Relaxed structures from a DFT study of these cases:
- bis(ethylcyclopentadienyl)ruthenium adsorbed on a full inhibitor layer of 3-hexyne (bound by hexyne + H* → C6H11*; 3.1 per nm²) on TiN(111), with a full layer of O in the places of the next N, and H on one O in three
- the reaction O-H* + Ru(EtCp)2 → O-Ru(EtCp)* + EtCpH (Ru(EtCp)2 = bis(ethylcyclopentadienyl)ruthenium) at a full inhibitor layer of 3-hexyne (bound by hexyne + H* → C6H11*; 3.1 per nm²) on TiN(111), with a full layer of O in the places of the next N, and H on one O in three
- the reaction O-[C6H11]* + Ru(EtCp)2 → O-Ru(EtCp)* + [C6H11]EtCp (Ru(EtCp)2 = bis(ethylcyclopentadienyl)ruthenium) at a full inhibitor layer of 3-hexyne (bound by hexyne + H* → C6H11*; 3.1 per nm²) on TiN(111), with a full layer of O in the places of the next N, and H on one O in three
- bis(ethylcyclopentadienyl)ruthenium adsorbed on a full inhibitor layer of 3-hexyne (bound by hexyne + H* → C6H11*; 3.1 per nm²), less one molecule per cell, on TiN(111), with a full layer of O in the places of the next N, and H on one O in three
- the reaction O-[C6H11]* + Ru(EtCp)2 → O-Ru(EtCp)* + [C6H11]EtCp (Ru(EtCp)2 = bis(ethylcyclopentadienyl)ruthenium) at a full inhibitor layer of 3-hexyne (bound by hexyne + H* → C6H11*; 3.1 per nm²), less one molecule per cell, on TiN(111), with a full layer of O in the places of the next N, and H on one O in three
- the reaction O-H* + Ru(EtCp)2 → O-Ru(EtCp)* + EtCpH (Ru(EtCp)2 = bis(ethylcyclopentadienyl)ruthenium) at a full inhibitor layer of 3-hexyne (bound by hexyne + H* → C6H11*; 3.1 per nm²), less one molecule per cell, on TiN(111), with a full layer of O in the places of the next N, and H on one O in three

They can include metastable forms and reference structures, such as a clean host or a free molecule. Learned potentials proposed many of the starting structures, and made any amorphous part.

A slab (C44H75N63O42RuTi84), relaxed in r2SCAN+rVV10 with the first 84 atoms held:
309
Lattice="13.6884 0 0 -6.8442 11.8545 0 0 0 32.5" pbc="T T F"
O 4.563 0 6
O 1.629 0.565 6
O 12.385 1.129 6
O 9.452 1.694 6
O 6.518 2.258 6
O 3.585 2.823 6
O 0.652 3.387 6
O -2.281 3.952 6
O 8.474 4.516 6
O 5.541 5.081 6
O 2.607 5.645 6
O -0.326 6.21 6
O -3.259 6.774 6
O 7.496 7.339 6
O 4.563 7.903 6
O 1.63 8.467 6
O -1.304 9.032 6
O -4.237 9.597 6
O 6.518 10.161 6
O 3.585 10.726 6
O 0.652 11.29 6
Ti 9.126 0 6.95
Ti 6.192 0.565 6.95
Ti 3.259 1.129 6.95
Ti 0.326 1.694 6.95
Ti 11.081 2.258 6.95
Ti 8.148 2.823 6.95
Ti 5.215 3.387 6.95
Ti 2.281 3.952 6.95
Ti -0.652 4.516 6.95
Ti 10.103 5.081 6.95
Ti 7.17 5.645 6.95
Ti 4.237 6.21 6.95
Ti 1.304 6.774 6.95
Ti -1.63 7.339 6.95
Ti -4.563 7.903 6.95
Ti 6.192 8.467 6.95
Ti 3.259 9.032 6.95
Ti 0.326 9.597 6.95
Ti -2.607 10.161 6.95
Ti -5.541 10.726 6.95
Ti 5.215 11.29 6.95
N 0 0 8.17
N 10.755 0.565 8.17
N 7.822 1.129 8.17
N 4.889 1.694 8.17
N 1.956 2.258 8.17
N -0.978 2.823 8.17
N 9.777 3.387 8.17
N 6.844 3.952 8.17
N 3.911 4.516 8.17
N 0.978 5.081 8.17
N -1.956 5.645 8.17
N 8.8 6.21 8.17
N 5.866 6.774 8.17
N 2.933 7.339 8.17
N 0 7.903 8.17
N -2.933 8.467 8.17
N 7.822 9.032 8.17
N 4.889 9.597 8.17
N 1.956 10.161 8.17
N -0.978 10.726 8.17
N -3.911 11.29 8.17
Ti 4.563 0 9.389
Ti 1.629 0.565 9.389
Ti 12.385 1.129 9.389
Ti 9.452 1.694 9.389
Ti 6.518 2.258 9.389
Ti 3.585 2.823 9.389
Ti 0.652 3.387 9.389
Ti -2.281 3.952 9.389
Ti 8.474 4.516 9.389
Ti 5.541 5.081 9.389
Ti 2.607 5.645 9.389
Ti -0.326 6.21 9.389
Ti -3.259 6.774 9.389
Ti 7.496 7.339 9.389
Ti 4.563 7.903 9.389
Ti 1.63 8.467 9.389
Ti -1.304 9.032 9.389
Ti -4.237 9.597 9.389
Ti 6.518 10.161 9.389
Ti 3.585 10.726 9.389
Ti 0.652 11.29 9.389
N 9.127 0.002 10.609
N 6.188 0.559 10.613
N 3.261 1.128 10.619
N 0.33 1.697 10.615
N 11.084 2.259 10.611
N 8.151 2.815 10.614
N 5.224 3.38 10.61
N 2.288 3.952 10.616
N -0.652 4.517 10.611
N 10.103 5.085 10.611
N 7.172 5.643 10.617
N 4.235 6.206 10.609
N 1.304 6.775 10.613
N -1.623 7.338 10.611
N -4.56 7.901 10.613
N 6.196 8.467 10.609
N 3.261 9.032 10.617
N 0.326 9.599 10.619
N -2.609 10.159 10.617
N -5.533 10.722 10.608
N 5.218 11.294 10.613
Ti 10.755 0.557 11.822
Ti 7.806 1.118 11.839
Ti 1.959 2.255 11.83
Ti -0.971 2.835 11.848
Ti 9.776 3.403 11.836
Ti 6.859 3.949 11.821
Ti 3.934 4.496 11.844
Ti 0.976 5.068 11.834
Ti -1.96 5.646 11.813
Ti 8.808 6.198 11.846
Ti 5.868 6.78 11.837
Ti 2.946 7.341 11.828
Ti 7.817 9.033 11.84
Ti 4.902 9.599 11.818
Ti 1.96 10.166 11.843
Ti -0.987 10.722 11.828
Ti -6.817 11.852 11.839
Ti 4.893 1.689 11.868
Ti -0.002 7.902 11.853
Ti -2.925 8.456 11.854
Ti -3.9 11.292 11.854
N 12.38 1.135 13.047
N 1.641 0.568 13.081
N 9.46 1.687 13.054
N 6.524 2.267 13.071
N 3.582 2.833 13.06
N 0.673 3.376 13.071
N -2.269 3.939 13.056
N 8.469 4.511 13.068
N 5.534 5.078 13.052
N 2.607 5.653 13.058
N -0.322 6.2 13.066
N -3.258 6.767 13.072
N 7.508 7.34 13.058
N 4.565 7.91 13.069
N 1.631 8.453 13.061
N -1.29 9.034 13.063
N -4.235 9.61 13.062
N 6.504 10.153 13.056
N 3.58 10.72 13.063
N 0.651 11.285 13.074
N -2.267 11.845 13.084
Ti 3.302 1.165 14.214
Ti 8.191 2.789 14.238
Ti -0.614 4.489 14.243
Ti 10.12 5.03 14.196
Ti 7.117 5.663 14.198
Ti -1.625 7.367 14.241
Ti -2.592 10.105 14.231
Ti -5.615 10.7 14.247
Ti 5.212 11.322 14.22
Ti 6.205 0.602 14.264
Ti 0.289 1.68 14.251
Ti 11.085 2.265 14.32
Ti 5.182 3.37 14.261
Ti 2.3 3.998 14.264
Ti 4.235 6.213 14.296
Ti 1.306 6.778 14.333
Ti -4.546 7.979 14.251
Ti 6.225 8.438 14.259
Ti 3.215 9.021 14.253
Ti 0.36 9.576 14.263
Ti 2.276 11.851 14.314
O 10.744 0.581 15.227
O 7.836 1.107 15.24
O -0.975 2.807 15.241
O 9.791 3.389 15.249
O 3.939 4.536 15.239
O 0.992 5.086 15.242
O 5.858 6.774 15.229
O 0.011 7.869 15.23
O 6.837 11.839 15.212
O 4.895 1.705 15.257
O 8.785 6.191 15.342
O 2.939 7.324 15.251
O -2.931 8.463 15.251
O 7.827 9.029 15.26
O 1.974 10.172 15.253
O -3.908 11.289 15.374
O 1.978 2.27 15.532
O 6.875 4 15.515
O -1.95 5.622 15.498
O 4.891 9.632 15.501
O -0.98 10.689 15.562
H 8.785 6.047 16.303
H -3.867 11.351 16.342
H 0.606 0.643 16.936
H 6.64 1.949 16.917
C 2.091 2.095 16.932
C 6.946 4.036 16.917
C -2.036 5.629 16.906
H -3.413 7.199 16.924
H -1.21 8.484 16.933
C 4.918 9.64 16.916
H 5.333 11.74 16.886
H 3.929 3.181 16.993
H -0.291 4.416 16.994
H 4.747 7.56 17.046
C -1.146 10.602 16.965
H 5.052 0.726 17.124
H 9.123 2.22 17.145
H 6.718 6.123 17.107
H 1.279 9.078 17.154
H 2.109 4.9 17.287
H 11.409 2.875 17.404
H 2.868 11.435 17.435
C 1.315 1.192 17.54
C -2.88 6.468 17.516
C 7.049 2.701 17.581
C 3.076 2.976 17.636
C -1.119 4.698 17.639
C 6.897 5.18 17.612
C 4.851 8.491 17.589
C -0.862 9.274 17.59
C 4.986 10.985 17.582
C -1.589 11.661 17.659
C 8.453 2.272 17.998
C 0.588 9.001 17.991
C 2.463 4.292 18.119
C -1.789 3.441 18.194
C 3.657 11.431 18.186
H 8.406 1.281 18.448
H 0.663 7.989 18.398
H 5.737 10.937 18.374
H 3.458 2.422 18.497
H 6.4 2.722 18.458
H -0.683 5.262 18.472
H -1.478 9.21 18.489
H 10.598 0.588 18.586
H -5.969 10.562 18.577
H -1.034 2.798 18.653
H 8.893 2.958 18.725
H 3.209 4.868 18.666
H -4.255 10.907 18.699
H 1.616 4.103 18.783
H 0.918 9.702 18.76
H 8.824 7.765 18.918
C 1.333 0.8 18.981
H 11.158 3.688 18.956
C -3.05 6.57 19.002
H 3.347 10.769 18.997
C 7.018 5.19 19.115
C 4.891 8.394 19.082
H -3.398 8.713 19.071
C -5.23 11.154 19.12
C -1.811 11.672 19.149
H 3.209 7.018 19.184
H 4.24 0.539 19.369
H 0.351 1.015 19.424
H 7.766 4.463 19.436
H 10.161 5.667 19.401
H 7.402 6.164 19.428
H 5.674 7.679 19.361
C -3.879 7.787 19.393
H -2.071 6.611 19.493
H 2.788 8.683 19.537
H 5.176 9.346 19.534
H -2.191 10.704 19.488
H 2.06 1.378 19.558
H 5.275 3.959 19.579
H 4.975 5.687 19.683
C 3.56 7.927 19.678
H 6.605 1.183 19.81
H 0.234 11.342 19.828
C 5.717 4.913 19.872
C 6.249 0.173 20.01
H -5.235 10.834 20.165
H -4.026 7.841 20.474
H 1.279 6.463 20.643
H -1.03 8.778 20.613
H 3.656 7.723 20.747
H 0.505 3.882 20.886
H 5.9 4.88 20.948
H 5.987 0.116 21.069
C 0.356 6.111 21.083
C -0.055 4.748 21.205
C -0.675 6.949 21.622
C -0.681 8.445 21.6
H 0.351 8.801 21.687
C -1.346 4.732 21.815
H -1.93 3.853 22.041
H 3.293 5.549 22.017
C -1.726 6.084 22.075
H 4.818 6.271 22.547
H -2.654 6.401 22.528
H -2.603 8.821 22.54
C -1.55 9.079 22.678
H -1.473 10.167 22.651
C 3.919 5.758 22.888
Ru 0.08 5.633 23.193
H 4.227 4.802 23.316
H 2.958 7.595 23.48
H -1.248 8.733 23.668
C 3.168 6.608 23.904
H 2.156 3.8 24.124
C 1.88 6.011 24.376
C 1.54 4.622 24.456
H 3.814 6.782 24.774
C 0.782 6.746 24.927
C 0.244 4.505 25.046
H 0.739 7.821 25.022
H -0.286 3.585 25.239
C -0.226 5.822 25.338
H -1.174 6.072 25.79

A slab (C44H75N63O42RuTi84), relaxed in r2SCAN+rVV10 with the first 84 atoms held:
309
Lattice="13.6884 0 0 -6.8442 11.8545 0 0 0 32.5" pbc="T T F"
O 4.563 0 6
O 1.629 0.565 6
O 12.385 1.129 6
O 9.452 1.694 6
O 6.518 2.258 6
O 3.585 2.823 6
O 0.652 3.387 6
O -2.281 3.952 6
O 8.474 4.516 6
O 5.541 5.081 6
O 2.607 5.645 6
O -0.326 6.21 6
O -3.259 6.774 6
O 7.496 7.339 6
O 4.563 7.903 6
O 1.63 8.467 6
O -1.304 9.032 6
O -4.237 9.597 6
O 6.518 10.161 6
O 3.585 10.726 6
O 0.652 11.29 6
Ti 9.126 0 6.95
Ti 6.192 0.565 6.95
Ti 3.259 1.129 6.95
Ti 0.326 1.694 6.95
Ti 11.081 2.258 6.95
Ti 8.148 2.823 6.95
Ti 5.215 3.387 6.95
Ti 2.281 3.952 6.95
Ti -0.652 4.516 6.95
Ti 10.103 5.081 6.95
Ti 7.17 5.645 6.95
Ti 4.237 6.21 6.95
Ti 1.304 6.774 6.95
Ti -1.63 7.339 6.95
Ti -4.563 7.903 6.95
Ti 6.192 8.467 6.95
Ti 3.259 9.032 6.95
Ti 0.326 9.597 6.95
Ti -2.607 10.161 6.95
Ti -5.541 10.726 6.95
Ti 5.215 11.29 6.95
N 0 0 8.17
N 10.755 0.565 8.17
N 7.822 1.129 8.17
N 4.889 1.694 8.17
N 1.956 2.258 8.17
N -0.978 2.823 8.17
N 9.777 3.387 8.17
N 6.844 3.952 8.17
N 3.911 4.516 8.17
N 0.978 5.081 8.17
N -1.956 5.645 8.17
N 8.8 6.21 8.17
N 5.866 6.774 8.17
N 2.933 7.339 8.17
N 0 7.903 8.17
N -2.933 8.467 8.17
N 7.822 9.032 8.17
N 4.889 9.597 8.17
N 1.956 10.161 8.17
N -0.978 10.726 8.17
N -3.911 11.29 8.17
Ti 4.563 0 9.389
Ti 1.629 0.565 9.389
Ti 12.385 1.129 9.389
Ti 9.452 1.694 9.389
Ti 6.518 2.258 9.389
Ti 3.585 2.823 9.389
Ti 0.652 3.387 9.389
Ti -2.281 3.952 9.389
Ti 8.474 4.516 9.389
Ti 5.541 5.081 9.389
Ti 2.607 5.645 9.389
Ti -0.326 6.21 9.389
Ti -3.259 6.774 9.389
Ti 7.496 7.339 9.389
Ti 4.563 7.903 9.389
Ti 1.63 8.467 9.389
Ti -1.304 9.032 9.389
Ti -4.237 9.597 9.389
Ti 6.518 10.161 9.389
Ti 3.585 10.726 9.389
Ti 0.652 11.29 9.389
N 9.127 0.002 10.61
N 6.188 0.559 10.614
N 3.261 1.128 10.62
N 0.33 1.697 10.616
N 11.084 2.259 10.611
N 8.151 2.815 10.615
N 5.224 3.379 10.611
N 2.288 3.953 10.617
N -0.651 4.517 10.612
N 10.104 5.085 10.612
N 7.173 5.643 10.617
N 4.234 6.205 10.61
N 1.304 6.774 10.614
N -1.623 7.338 10.612
N -4.56 7.901 10.613
N 6.197 8.467 10.609
N 3.261 9.032 10.616
N 0.325 9.599 10.62
N -2.608 10.158 10.617
N -5.532 10.722 10.609
N 5.218 11.294 10.612
Ti 10.755 0.557 11.821
Ti 7.805 1.119 11.841
Ti 1.959 2.254 11.83
Ti 9.777 3.403 11.837
Ti 6.858 3.949 11.822
Ti 3.934 4.496 11.846
Ti 0.976 5.068 11.836
Ti -1.96 5.645 11.815
Ti 8.809 6.197 11.848
Ti 5.868 6.78 11.836
Ti 2.946 7.341 11.827
Ti 7.818 9.033 11.839
Ti 4.902 9.599 11.817
Ti 1.959 10.167 11.842
Ti -0.987 10.722 11.829
Ti -6.817 11.853 11.839
Ti 4.894 1.689 11.869
Ti -0.971 2.835 11.85
Ti -0.002 7.901 11.855
Ti -2.924 8.456 11.855
Ti -3.9 11.292 11.855
N 12.381 1.136 13.047
N 1.641 0.568 13.08
N 9.461 1.687 13.054
N 6.524 2.268 13.073
N 3.582 2.833 13.063
N 0.673 3.376 13.074
N -2.268 3.94 13.058
N 8.47 4.511 13.069
N 5.533 5.077 13.053
N 2.607 5.653 13.06
N -0.321 6.2 13.068
N -3.258 6.767 13.074
N 7.508 7.34 13.059
N 4.565 7.91 13.068
N 1.631 8.453 13.061
N -1.29 9.033 13.063
N -4.235 9.609 13.063
N 6.503 10.152 13.055
N 3.58 10.721 13.061
N 0.651 11.286 13.074
N -2.267 11.845 13.085
Ti 3.302 1.163 14.215
Ti 8.192 2.79 14.239
Ti -0.614 4.491 14.245
Ti 10.123 5.031 14.199
Ti 7.116 5.662 14.197
Ti -1.625 7.365 14.244
Ti -2.592 10.104 14.232
Ti -5.615 10.699 14.243
Ti 5.211 11.323 14.219
Ti 9.12 -0.001 14.312
Ti 6.204 0.602 14.267
Ti 0.289 1.679 14.253
Ti 11.086 2.266 14.321
Ti 5.181 3.368 14.264
Ti 2.3 3.997 14.269
Ti 4.235 6.212 14.294
Ti 1.307 6.778 14.335
Ti -4.545 7.98 14.255
Ti 6.225 8.438 14.258
Ti 3.216 9.021 14.251
Ti 0.359 9.578 14.26
O 10.745 0.581 15.226
O 7.838 1.108 15.242
O -0.974 2.807 15.242
O 3.939 4.536 15.242
O 0.995 5.085 15.247
O 5.858 6.775 15.227
O 0.013 7.87 15.228
O 1.976 10.175 15.247
O 6.834 11.837 15.208
O 4.895 1.706 15.261
O 9.792 3.388 15.25
O 8.782 6.19 15.341
O 2.94 7.327 15.251
O -2.931 8.46 15.256
O 7.826 9.029 15.26
O -3.909 11.286 15.372
O 1.977 2.261 15.536
O 6.878 3.996 15.515
O -1.944 5.624 15.509
O 4.893 9.638 15.497
O -0.985 10.694 15.56
H 8.774 6.045 16.302
H -3.877 11.354 16.34
H 0.652 0.573 16.918
H 6.687 1.936 16.95
C 2.098 2.065 16.933
C 6.947 4.038 16.916
C -2.04 5.611 16.917
H -3.432 7.165 16.949
H -1.205 8.49 16.922
C 4.916 9.645 16.912
H 5.327 11.748 16.897
H 3.884 3.237 17.007
H -0.283 4.418 16.991
H 4.752 7.566 17.031
C -1.152 10.606 16.963
H 5.045 0.731 17.136
H 6.691 6.122 17.094
H 1.283 9.174 17.082
H 9.136 2.172 17.155
H 11.419 2.859 17.412
H 2.004 4.853 17.383
H 2.867 11.466 17.442
C 1.35 1.129 17.528
C -2.902 6.426 17.535
C 7.079 2.713 17.596
C -1.111 4.685 17.643
C 6.881 5.185 17.606
C 4.85 8.493 17.58
C -0.85 9.278 17.577
C 4.981 10.986 17.587
C 3.054 2.964 17.653
C -1.593 11.662 17.663
C 0.617 9.028 17.928
C 8.498 2.34 18.019
C -1.756 3.413 18.196
C 2.376 4.225 18.193
C 3.652 11.424 18.197
H 0.734 7.998 18.272
H 5.733 10.932 18.377
H 3.475 2.397 18.488
H 6.433 2.74 18.474
H -0.677 5.254 18.473
H -1.44 9.194 18.491
H -5.939 10.492 18.521
H 10.601 0.564 18.636
H 8.475 1.42 18.602
H -0.982 2.765 18.615
H 8.959 3.121 18.624
H 0.95 9.697 18.723
H -4.221 10.818 18.67
H 1.533 3.963 18.838
H 3.086 4.807 18.778
H 8.843 7.802 18.833
C 1.375 0.719 18.964
H 11.214 3.64 18.986
C -3.145 6.46 19.016
H 3.33 10.736 18.981
C 6.972 5.213 19.11
H 3.192 6.998 19.065
C 4.869 8.381 19.072
C -5.2 11.069 19.082
C -1.785 11.66 19.157
H 9.981 5.568 19.319
H -3.345 8.606 19.27
H 4.246 0.493 19.405
H 0.396 0.934 19.414
H 7.357 6.189 19.416
C -3.931 7.699 19.427
H 5.664 7.683 19.358
H 2.106 1.285 19.545
H 7.702 4.483 19.464
H 4.89 5.682 19.509
H 2.763 8.634 19.525
H 5.118 9.334 19.542
H -2.116 10.675 19.498
H 5.253 3.967 19.61
H -2.202 6.416 19.572
C 3.535 7.872 19.624
H 0.319 11.47 19.693
H 6.545 1.253 19.842
C 5.643 4.964 19.826
C 6.29 0.203 19.979
H -5.222 10.733 20.122
H 0.928 6.916 20.372
H -4.212 7.658 20.481
H -0.291 9.321 20.592
H 3.611 7.597 20.678
H 5.761 5.053 20.909
H 6.105 0.043 21.044
C 0.073 7.144 20.992
C -0.571 8.416 21.109
H 1.885 10.116 21.163
H 2.586 11.718 21.445
H -3.325 9.536 21.614
C -0.607 6.23 21.857
H 3.473 10.267 21.911
C 2.478 10.714 21.858
H -0.358 5.189 22.003
C -1.65 8.302 22.048
C -2.594 9.404 22.422
C -1.668 6.941 22.503
H -2.03 10.341 22.471
Ru 0.236 7.851 23.039
H 3.138 8.086 22.961
H -2.352 6.526 23.228
C 1.809 10.754 23.226
H 0.86 11.295 23.16
C 2.299 8.202 23.631
H -3.986 8.299 23.669
C -3.331 9.17 23.733
C 1.545 9.407 23.826
H 2.437 11.328 23.92
H -3.951 10.03 23.991
H 2.083 6.153 24.514
C 1.74 7.175 24.455
H -2.623 8.996 24.547
C 0.519 9.109 24.782
H -0.22 9.812 25.141
C 0.637 7.737 25.17
H 0 7.215 25.868

A slab (C38H65N63O42RuTi84), relaxed in r2SCAN+rVV10 with the first 84 atoms held:
293
Lattice="13.6884 0 0 -6.8442 11.8545 0 0 0 32.5" pbc="T T F"
O 4.563 0 6
O 1.629 0.565 6
O 12.385 1.129 6
O 9.452 1.694 6
O 6.518 2.258 6
O 3.585 2.823 6
O 0.652 3.387 6
O -2.281 3.952 6
O 8.474 4.516 6
O 5.541 5.081 6
O 2.607 5.645 6
O -0.326 6.21 6
O -3.259 6.774 6
O 7.496 7.339 6
O 4.563 7.903 6
O 1.63 8.467 6
O -1.304 9.032 6
O -4.237 9.597 6
O 6.518 10.161 6
O 3.585 10.726 6
O 0.652 11.29 6
Ti 9.126 0 6.95
Ti 6.192 0.565 6.95
Ti 3.259 1.129 6.95
Ti 0.326 1.694 6.95
Ti 11.081 2.258 6.95
Ti 8.148 2.823 6.95
Ti 5.215 3.387 6.95
Ti 2.281 3.952 6.95
Ti -0.652 4.516 6.95
Ti 10.103 5.081 6.95
Ti 7.17 5.645 6.95
Ti 4.237 6.21 6.95
Ti 1.304 6.774 6.95
Ti -1.63 7.339 6.95
Ti -4.563 7.903 6.95
Ti 6.192 8.467 6.95
Ti 3.259 9.032 6.95
Ti 0.326 9.597 6.95
Ti -2.607 10.161 6.95
Ti -5.541 10.726 6.95
Ti 5.215 11.29 6.95
N 0 0 8.17
N 10.755 0.565 8.17
N 7.822 1.129 8.17
N 4.889 1.694 8.17
N 1.956 2.258 8.17
N -0.978 2.823 8.17
N 9.777 3.387 8.17
N 6.844 3.952 8.17
N 3.911 4.516 8.17
N 0.978 5.081 8.17
N -1.956 5.645 8.17
N 8.8 6.21 8.17
N 5.866 6.774 8.17
N 2.933 7.339 8.17
N 0 7.903 8.17
N -2.933 8.467 8.17
N 7.822 9.032 8.17
N 4.889 9.597 8.17
N 1.956 10.161 8.17
N -0.978 10.726 8.17
N -3.911 11.29 8.17
Ti 4.563 0 9.389
Ti 1.629 0.565 9.389
Ti 12.385 1.129 9.389
Ti 9.452 1.694 9.389
Ti 6.518 2.258 9.389
Ti 3.585 2.823 9.389
Ti 0.652 3.387 9.389
Ti -2.281 3.952 9.389
Ti 8.474 4.516 9.389
Ti 5.541 5.081 9.389
Ti 2.607 5.645 9.389
Ti -0.326 6.21 9.389
Ti -3.259 6.774 9.389
Ti 7.496 7.339 9.389
Ti 4.563 7.903 9.389
Ti 1.63 8.467 9.389
Ti -1.304 9.032 9.389
Ti -4.237 9.597 9.389
Ti 6.518 10.161 9.389
Ti 3.585 10.726 9.389
Ti 0.652 11.29 9.389
N 6.191 0.56 10.616
N 3.256 1.127 10.615
N 0.323 1.694 10.613
N 11.087 2.256 10.609
N 8.154 2.814 10.612
N 5.223 3.381 10.604
N 2.284 3.952 10.614
N -0.652 4.518 10.612
N 10.103 5.083 10.615
N 7.174 5.647 10.615
N 4.236 6.209 10.612
N 1.303 6.777 10.614
N -1.624 7.339 10.613
N -4.56 7.9 10.615
N 6.195 8.473 10.613
N 3.26 9.034 10.618
N 0.324 9.597 10.617
N -2.607 10.157 10.618
N -5.53 10.722 10.61
N 5.219 11.29 10.612
N 2.285 11.853 10.609
Ti 10.753 0.556 11.826
Ti 7.818 1.111 11.822
Ti 4.883 1.684 11.845
Ti 1.95 2.252 11.82
Ti -0.969 2.837 11.849
Ti 9.785 3.385 11.837
Ti 6.86 3.944 11.822
Ti 3.926 4.499 11.831
Ti 0.976 5.074 11.836
Ti -1.963 5.649 11.818
Ti 5.875 6.788 11.832
Ti 2.947 7.342 11.83
Ti 7.821 9.03 11.844
Ti 4.89 9.601 11.838
Ti -0.977 10.728 11.841
Ti -6.821 11.846 11.836
Ti 8.811 6.204 11.852
Ti -0.005 7.901 11.857
Ti -2.925 8.458 11.858
Ti 1.949 10.172 11.854
Ti -3.897 11.293 11.858
N 12.381 1.13 13.047
N 3.59 2.836 13.05
N 5.537 5.08 13.045
N 1.635 0.567 13.075
N 9.451 1.694 13.062
N 6.526 2.263 13.056
N 0.673 3.374 13.065
N -2.27 3.94 13.056
N 8.48 4.527 13.059
N 2.603 5.655 13.055
N -0.323 6.201 13.072
N -3.252 6.77 13.08
N 7.509 7.332 13.073
N 4.567 7.908 13.077
N 1.629 8.451 13.066
N -1.292 9.034 13.07
N -4.236 9.609 13.066
N 6.505 10.149 13.064
N 3.593 10.709 13.062
N 0.649 11.292 13.079
N -2.283 11.843 13.07
Ti 6.155 0.587 14.204
Ti 3.299 1.175 14.198
Ti 8.181 2.894 14.248
Ti 2.293 3.994 14.249
Ti -0.611 4.487 14.239
Ti 10.129 5.03 14.207
Ti 7.096 5.626 14.246
Ti -2.598 10.102 14.24
Ti -5.612 10.696 14.246
Ti 5.214 11.324 14.241
Ti 2.332 11.811 14.232
Ti 0.289 1.675 14.251
Ti 11.084 2.254 14.315
Ti 5.229 3.395 14.294
Ti 4.233 6.214 14.284
Ti 1.3 6.779 14.342
Ti -1.625 7.366 14.252
Ti -4.552 7.974 14.254
Ti 6.233 8.43 14.266
Ti 3.207 9.021 14.265
Ti 0.367 9.574 14.267
O 10.752 0.58 15.235
O 4.888 1.721 15.231
O -0.974 2.799 15.231
O 3.937 4.526 15.221
O 0.991 5.082 15.245
O 5.866 6.758 15.245
O 6.84 11.84 15.223
O 9.792 3.377 15.26
O 6.852 3.938 15.252
O 2.936 7.318 15.251
O 0.007 7.88 15.25
O -2.932 8.467 15.261
O 7.828 9.035 15.269
O 1.96 10.175 15.263
O 7.83 1.131 15.379
O 8.802 6.192 15.379
O -3.905 11.302 15.374
O 1.979 2.265 15.527
O -1.932 5.603 15.519
O 4.874 9.63 15.504
O -0.971 10.749 15.526
H 7.784 1.074 16.343
H 8.883 6.136 16.342
H -3.934 11.426 16.336
C 2.152 2.071 16.915
H 3.962 3.193 16.924
C -1.958 5.597 16.927
H -1.267 8.692 16.948
C 4.853 9.595 16.921
C -0.994 10.791 16.935
H 0.714 0.565 16.967
H 5.636 1.021 16.998
H -0.358 4.185 16.973
H -3.135 7.323 17.026
H 4.722 7.515 16.957
H 5.359 11.672 16.986
H 11.173 2.867 17.271
H 2.026 4.819 17.266
H 1.223 9.127 17.328
H 2.831 11.43 17.309
C 1.436 1.13 17.542
C 4.761 8.421 17.544
C 5.749 0.109 17.575
C 3.137 2.972 17.592
C -1.159 4.531 17.621
C -2.649 6.533 17.586
C -0.912 9.462 17.624
C 4.914 10.918 17.631
C 11.705 3.332 18.098
C 2.503 4.275 18.081
C 0.485 9.092 18.13
C 3.551 11.409 18.127
H 3.562 2.429 18.438
H 10.481 0.561 18.542
H -1.324 2.583 18.542
H 3.262 4.928 18.514
H -0.667 5 18.478
H 0.477 8.077 18.534
H -1.611 9.48 18.466
H -5.426 10.467 18.475
H 5.592 10.808 18.485
H -3.77 11.043 18.702
H 10.965 3.629 18.846
H 1.743 4.074 18.841
H 6.56 6.959 18.861
H 0.812 9.775 18.918
H 3.151 10.747 18.897
C 1.558 0.723 18.976
H 7.034 2.081 18.975
C 4.817 8.236 19.027
C 5.807 0.289 19.06
C -2.71 6.655 19.078
H -4.381 8.037 19.071
C -4.795 11.128 19.077
H 7.955 0.581 19.171
H 8.841 6.35 19.268
H 4.098 7.461 19.316
H 6.932 8.62 19.296
H 4.913 0.83 19.398
H -1.972 7.399 19.408
H 0.572 0.794 19.45
C 7.04 1.102 19.462
H 2.221 1.384 19.539
H 5.235 5.133 19.489
C -4.095 7.093 19.542
C 6.222 7.807 19.46
H -2.435 5.718 19.565
H 4.527 9.143 19.562
H -1.034 11.184 19.58
H -4.807 10.765 20.107
C 5.391 4.504 20.351
H 2.257 5.97 20.393
H 7.067 1.277 20.539
H 3.46 3.38 20.535
H 6.252 7.512 20.512
H -4.136 7.232 20.625
H 0.553 6.338 20.695
C 4.459 3.57 20.9
H 1.779 7.578 20.939
H 7.474 5.031 20.982
C 1.572 6.511 21.047
C 6.58 4.448 21.14
H 4.038 7.801 21.758
C 5.064 2.927 22.027
C 6.379 3.479 22.17
H 4.645 0.869 22.308
Ru 4.911 5.073 22.404
C 1.735 6.054 22.491
H 1.423 5.01 22.591
C 4.133 7.111 22.582
C 4.453 1.819 22.825
H 3.366 1.949 22.825
H 7.1 3.205 22.925
C 3.128 6.19 23.021
H 1.06 6.635 23.133
H 6.197 7.531 23.345
C 5.28 6.968 23.421
C 3.669 5.48 24.141
H 6.034 1.495 24.28
C 4.967 1.723 24.256
C 4.993 5.957 24.389
H 3.149 4.722 24.708
H 4.449 0.935 24.804
H 4.815 2.668 24.782
H 5.654 5.622 25.173
